Calculated properties

PBEsol run on (110)-oriented Ag2 Al2 Sr1 surface (space group P4/nmm, no. 129), film 6.6 angstroms in thickness finished: vacuum work function = 3.52 eV